We ran r2SCAN+rVV10 on Pb₂AgSrCl₈ (space group P2/m) and found that its density of states at the Fermi energy including spin-orbit interaction is 0.24 per eV per atom.